| formula | space group | system | method | remark | result | experimental value |
|---|---|---|---|---|---|---|
| Cs2NbSBr5 | I4mm | point defect O(S), 1/4 substitution | r2SCAN | - | lattice constant a 7.544 Å; lattice constant c 11.11 Å; mean distance from the doped site to its nearest neighbour 1.712 Å; change in volume per atom -0.224 % | - |
| Mg2IrSi2 | P4/mbm | neutral point defect Ir(i), periodic cell with 40 atoms | HSE06 | - | density of states within about 0.4 eV of the Fermi level 0.156 states/eV per atom | - |
| RhSb | - | (001) slab, about 10 Å thick, with bismuth in place of the outermost antimony | HISS | - | density of states within about 0.2 eV of the Fermi level 0.256 states/eV per atom | - |
| BaAgVTe3 | P21/m | (001) surface, 9.5 Å film | PBEsol | - | work function 4.68 eV | - |
| ordered Hf0.25Zr0.75Se2 | R-3m | free-standing 2D crystal, number of layers: 1 | HSE06+D3 | - | calculated band gap 1.18 eV | - |
| Ca8Rh | Fm-3m | (111)-oriented surface, slab thickness = 6.4 Å | PBEsol | - | surface energy 0.43 J/m2 | - |
| Pb2CdSn2S5 | R-3m | (11-20)-oriented surface, slab thickness = 6.1 Å | HSE03 | - | calculated band gap 0.21 eV | - |
| potassium metaborate | R-3c | neutral point defect v(O) (4-fold site), relative to the pure elements, supercell of 48 atoms | SevenNet-l3i5 (machine-learned potential) | - | formation energy 5.30 eV | - |
| Mg2Rh2Zn | P4/mbm | (101)-oriented surface, slab thickness = 13.2 Å | PBEsol | doubtful | density of states within about 0.2 eV of the Fermi level 0.531 states/eV per atom | - |
| Ga4NP2Sb | P3m1 | - | MACE-MPA-0 (machine-learned potential) | - | volume 20.4 Å³/atom | - |
| ZrVRh6 | P4/mmm | - | BEEF-vdW | - | density of states within about 0.4 eV of the Fermi level 0.806 states/eV per atom | - |
| Co2AlSi | - | (110) slab, slab thickness of about 8 Å, indexed in the ordered cell, Al atoms nearest the surface replaced with In | HISS | - | calculated band gap 0.00 eV | - |
| Au8Al | C2/m | (100)-oriented surface, slab thickness = 13.2 Å | r2SCAN | - | work function 4.87 eV | - |
| Ag3AuS2 | C2/c | neutral O interstitial, 24-atom cell, from the pure elements | PBEsol | - | formation energy -0.05 eV | - |
| YHfN2 | R-3m | - | MVS | - | calculated band gap 0.00 eV | - |
| Zr4RhGe | I422 | - | rev-vdW-DF2 | - | density of states within about 0.4 eV of the Fermi level 1.012 states/eV per atom | - |
| ordered SnNi2Se0.5S2.5 | Cm | - | SevenNet-l3i5 (machine-learned potential) | doubtful: it relaxed to a cell whose proportions differ from the given one's by over 8% | transverse speed of sound in a polycrystal 1.959 km/s; elastic Debye temperature 244.8 K | - |
| VPt3 | Pmmn | - | PBEsol | - | density of states within about 0.4 eV of the Fermi level 0.892 states/eV per atom | - |
| U2S3OCl4 | R3m | - | HISS+SOC | - | calculated band gap 3.16 eV | - |
| BiSb3V4O16 | P2 | - | PBEsol | - | formation energy -1.91 eV/atom | - |
| beta-AgI | P63mc | - | PBEsol | doubtful | mean electronic relative permittivity 5.471; long-wavelength refractive index (mean over directions) 2.339 | electronic permittivity 4.2 (β (wurtzite)), refractive index 2.21 (iodargyrite, at 589 nm) |
| Cu2Sn3 | R-3c | - | LDA | - | volume 20.1 Å³/atom | - |
| A15 Nb3Au | - | point defect Pt(Nb), 1/24 substitution | r2SCAN+SOC | - | density of states within about 0.4 eV of the Fermi level 1.014 states/eV per atom | - |
| Ti2CoIr3 | Pmn2_1 | - | PBEsol | - | volume 13.7 Å³/atom | - |